{"formula": "(100)-oriented CaKAs surface", "sg": "P4/nmm", "case": "film thickness 5.1 Å", "xc": "HSE06", "electron affinity [eV]": 1.6}
{"formula": "V2Nb3HfN6", "sg": "P3m1", "xc": "r²SCAN", "lattice constant a [Å]": 2.937, "cell parameter along the c axis [Å]": 16.27}
{"formula": "Hg3ZnSe2Te2", "sg": "Pm", "case": "S substituting for Te (next to 4 Hg), 1 in 8", "xc": "B3LYP", "remark": "doubtful", "calculated largest gap near EF [eV]": 0.485, "calculated ε(lowest unoccupied) − ε(highest occupied) [eV]": 0.485}
{"formula": "AlHf4Ge7", "sg": "C2", "case": "silicon on the aluminum site, on 1 of 4 sublattice sites", "xc": "HSE06", "near-Fermi-level density of states (DOS, window half-width ≈ 0.4 eV) [states/eV per atom]": 0.174}
{"formula": "Mg2BaPNO8", "sg": "P3", "xc": "PBEsol", "ω_max(Γ) of the simulation cell [cm⁻¹]": 1173}
{"formula": "GaPtCoMn", "sg": "F-43m", "xc": "LDA", "near-Fermi-level density of states (DOS, window half-width ≈ 0.2 eV) [states/eV per atom]": 0.375, "mean Fermi speed [10⁵ m/s]": 5.046, "spin polarization near EF [%]": 18.18, "maximum local spin moment [μB]": 3.411}
{"formula": "YbRbO2", "sg": "R-3m", "xc": "HSE06", "near-Fermi-level density of states (DOS, window half-width ≈ 0.4 eV) [states/eV per atom]": 0.507}
{"formula": "Sn3Pb4Se2Te5", "sg": "Cm", "case": "indium on the lead site (site 4 of 4), on 1 of 12 sublattice sites", "xc": "vdW-DF3-opt1", "ΔE_sub [eV]": 0.4}
{"formula": "Sc4RuRh2Sn", "sg": "R-3m", "case": "neutral Sc-on-Ru antisite, 32-atom cell", "xc": "r²SCAN+SOC", "near-Fermi-level density of states (DOS, window half-width ≈ 0.4 eV) [states/eV per atom]": 0.586}
{"formula": "BiAuMgTe3", "sg": "P21/m", "xc": "optB86b-vdW", "remark": "doubtful: it includes the strain energy of another functional's geometry", "ΔEf [eV per atom]": -0.3}
{"formula": "La5P4Sb", "sg": "C2/m", "xc": "vdW-DF-cx", "near-Fermi-level density of states (DOS, window half-width ≈ 0.2 eV) [states/eV per atom]": 0.154}
{"formula": "(0001)-oriented Al4Pt2Rh surface", "sg": "R-3m", "case": "film thickness 13.7 Å", "xc": "PBEsol+DMFT", "calculated band gap [eV]": 0.0}
{"formula": "Al4RhLaSi2", "sg": "P4/mmm", "case": "neutral carbon at an interstitial site, supercell of 32 atoms", "xc": "TASK", "near-Fermi-level density of states (DOS, window half-width ≈ 0.4 eV) [states/eV per atom]": 0.221}
{"formula": "TiAu3NaTe4", "sg": "P-43m", "xc": "PBEsol+U", "bulk modulus K [GPa]": 41}
{"formula": "(110)-oriented Ru3MoV2 surface", "sg": "P4/mmm", "case": "film thickness 8.2 Å", "xc": "MACE-MPA-0 (machine-learned potential)", "γ_surf [J/m^2]": 2.2}
{"formula": "ZrRuSb", "sg": "F-43m", "xc": "PBEsol", "near-Fermi-level density of states (DOS, window half-width ≈ 0.2 eV) [states/eV per atom]": 1.369, "mean Fermi speed [10⁵ m/s]": 2.773}
{"formula": "In2SbTe", "sg": "P4/mmm", "case": "neutral vacancy on the indium sublattice (next to 4 Sb and 2 Te), 32-atom simulation cell, with respect to the elemental phases", "xc": "r²SCAN", "remark": "doubtful", "defect formation energy [eV]": 1.0}
{"formula": "InZnPtBa", "sg": "R3m", "xc": "PBEsol", "bulk modulus K [GPa]": 56}
{"formula": "TaW2", "sg": "I4/mmm", "case": "neutral N interstitial, 27-atom cell", "xc": "PBEsol", "near-Fermi-level density of states (DOS, window half-width ≈ 0.4 eV) [states/eV per atom]": 0.376}
{"formula": "(010)-oriented AlCoMnB2 surface", "sg": "Amm2", "case": "film thickness 8.7 Å", "xc": "r²SCAN", "work function φ [eV]": 4.9}
{"formula": "(001)-oriented dibarium trisilicate surface", "sg": "P21/c", "case": "film thickness 13.9 Å", "xc": "PBEsol+D3(BJ)", "remark": "doubtful: it includes the strain energy of another functional's geometry", "γ_surf [J/m^2]": 1.3}
{"formula": "Mn2VAs", "sg": "Fm-3m", "case": "germanium on the arsenic site, on 1 of 8 sublattice sites", "xc": "WC", "near-Fermi-level density of states (DOS, window half-width ≈ 0.4 eV) [states/eV per atom]": 0.582}
{"formula": "YNbAsO", "sg": "P4/nmm", "xc": "SevenNet-0 (machine-learned potential)", "remark": "without LO-TO splitting", "top zone-centre optical mode [cm⁻¹]": 416}
{"formula": "Bi6AgPt", "sg": "R-3", "case": "cadmium on the silver site, on 1 of 4 sublattice sites", "xc": "SevenNet-l3i5 (machine-learned potential)", "ΔE_sub [eV]": 0.0}
{"formula": "(10-10)-oriented FeMg2BaH8 surface", "sg": "P-3m1", "case": "film thickness 7.8 Å", "xc": "HSE06", "calculated band gap [eV]": 3.7}
{"formula": "(110)-oriented ReTl2Cl2Br4 surface", "sg": "C2/m", "case": "film thickness 23.0 Å", "xc": "PBEsol", "remark": "not the ground state", "γ_surf [J/m^2]": 0.0}
{"formula": "Ni2PtPdCo2Fe6", "sg": "Cm", "xc": "r²SCAN", "net magnetization [Bohr magnetons per atom]": 1.9}
{"formula": "SiP2", "case": "Se substituting for P (site 2 of 4) in a sheet, 1 in 32", "xc": "r²SCAN", "lattice constant a [Å]": 3.478, "cell length b [Å]": 10.22, "thickness d from the bottommost to the topmost atom [Å]": 5.565, "average bond length at the dopant site (3 nearest neighbors) [Å]": 2.390, "areal strain based on area per atom [%]": 0.537}
{"formula": "Al12NiCo3Ta8", "sg": "R-3m", "xc": "MACE-MPA-0 (machine-learned potential)", "bulk modulus K [GPa]": 182}
{"formula": "CaAuIn2", "sg": "Cmcm", "case": "(010) surface, 10.8 Å film", "xc": "vdW-DF-cx", "work function φ [eV]": 2.8}
{"formula": "(0001)-oriented Ni2PtGe4 surface", "sg": "R-3m", "case": "film thickness 16.9 Å", "xc": "r²SCAN", "average distance from each atom to its closest neighbor [Å]": 2.420, "film thickness (nucleus to nucleus) [Å]": 14.98, "shortest interatomic contact [Å]": 2.312}
{"formula": "WP2", "sg": "C2/m", "case": "(010) surface, 7.9 Å film", "xc": "r²SCAN", "average distance from each atom to its closest neighbor [Å]": 2.384, "film thickness (nucleus to nucleus) [Å]": 6.512, "shortest interatomic contact [Å]": 2.206}